[DFT-LDA] TaNiSi (F-43m): formation energy from the elements = -0.40 eV atom⁻¹
[SevenNet-0 (machine-learned potential)] Co3Pt2Ni3 (Pm): incompressibility = 262 GPa
[GGA-PBEsol] SrAl2Te4 (I422): volume = 31.9 Å³/atom
[rev-vdW-DF2] Ge2BiSb3S8 (R3m): theoretical smallest direct gap = 0.221 eV
[EAM (force field)] Fe3Co4Pt (Cmmm), +2.4% uniaxial strain along [001] (remark: doubtful: it relaxed to a cell whose proportions differ from the given one's by over 8%): volume = 11.4 Å³/atom
[AM05] MgGeN2 (magnesium germanium nitride) (R-3m) (remark: doubtful: the gap is so narrow that the bands may be inverted): harmonic mean of the directional hole effective masses = 0.998 m_e
[GGA-PBEsol] NaLi5P2 (P3m1): static dielectric constant κ = 12.1
[GGA-PBE] CuCdS2 (P-4m2), at 6 GPa: volume = 20.0 Å³/atom
[DFT-LDA] InGa5N6 (Cm): volume = 11.8 Å³/atom
[r²SCAN] Ir2Cu3Al3 (P-6m2), at 6 GPa: electronic DOS in a window of about ±0.2 eV centered on the Fermi energy = 0.377 states/eV per atom
[revPBE] Hf2Al3C4 (P6_3/mmc) (remark: doubtful: it includes the strain energy of another functional's geometry): formation energy from the elements = -0.54 eV atom⁻¹
[GGA-PBEsol] Ge2Sb2Se2Te3 (Cm), +0.75% biaxial strain in the (100) plane: volume = 28.3 Å³/atom